Q: What does DFT (r2SCAN) give for a Ga atom (bonded to 5 O; 2.85 Å from the defect) at an O vacancy holding two H (charge +2; as one H on metal and a hydroxyl; the missing O was bonded to 2 Ga and 2 Zn; nearest metals Ga at 1.8 Å, Ga at 1.9 Å, Zn at 2.6 Å, Zn at 3.4 Å and Zn at 3.6 Å) in InGaZnO4 in a low-density amorphous state at 5.24 g/cm³ (remark: not checked against measurements; a learned potential made the glass; includes a lasting rearrangement of the glass; without the cell's charged background, about 0.2 eV higher per unit of positive charge; with the core hole its sign may differ)?
A: The initial-state Ga 1s binding-energy shift (relative to its element's mean in the defect-free film) is -0.40 eV and the initial-state Ga 1s binding-energy shift (relative to the same atom without the defect) is 0.04 eV.

Q: What does DFT (r2SCAN) give for a Ga atom (bonded to 4 O; 2.57 Å from the defect) at an O vacancy (charge +2; the missing O was bonded to 1 In and 2 Ga; nearest metals In at 2.1 Å, Ga at 2.6 Å, Ga at 2.7 Å, Zn at 3.2 Å and In at 3.3 Å) in amorphous In-Ga-Zn-O (In:Ga:Zn = 2:1:1) (remark: not checked against measurements; a learned potential made the glass; without the cell's charged background, about 0.2 eV higher per unit of positive charge; with the core hole its sign may differ)?
A: The initial-state Ga 1s binding-energy shift (relative to its element's mean in the defect-free film) is 0.25 eV and the initial-state Ga 1s binding-energy shift (relative to the same atom without the defect) is 0.04 eV.

Q: What does DFT (r2SCAN) give for a Ga atom (neighbours O at 1.84, 1.85 and 1.85 Å; H at 1.61 Å; nearest metal Ga at 3.02 Å; 1.61 Å from the defect) at an O vacancy holding two H (charge 0; as two H on metals; the missing O was bonded to 2 In and 1 Ga; nearest metals Ga at 1.9 Å, In at 2.1 Å, In at 2.2 Å, Ga at 3.6 Å and In at 3.7 Å) in amorphous indium-gallium oxide (1:1 In:Ga) (remark: not checked against measurements; a learned potential made the glass; with the core hole its sign may differ)?
A: The initial-state Ga 1s binding-energy shift (relative to its element's mean in the defect-free film) is 0.21 eV and the initial-state Ga 1s binding-energy shift (relative to the same atom without the defect) is 0.34 eV.

Task: estimate the DFT (r2SCAN) result for a Ga atom (bonded to 4 O; to 5 O without the defect; 2.16 Å from the defect) at an O vacancy (charge +2; the missing O was bonded to 3 Ga; nearest metals Ga at 2.0 Å, Ga at 2.2 Å, Ga at 2.3 Å, Ga at 3.2 Å and Ga at 3.9 Å) in amorphous indium-gallium oxide (1:5 In:Ga) (remark: not checked against measurements; a learned potential made the glass; without the cell's charged background, about 0.2 eV higher per unit of positive charge; with the core hole its sign may differ).
Answer: initial-state Ga 1s binding-energy shift (relative to its element's mean in the defect-free film) 0.31 eV and initial-state Ga 1s binding-energy shift (relative to the same atom without the defect) 0.50 eV